1. Pb6Sn6S8TeSe3 (Cm): DFT-r2SCAN (remark: doubtful: it includes the strain energy of another functional's geometry) mixing energy relative to Pb3Sn3S4Se2 and Pb3Sn3S4Te2 in the P3m1 structure 3.918 meV/atom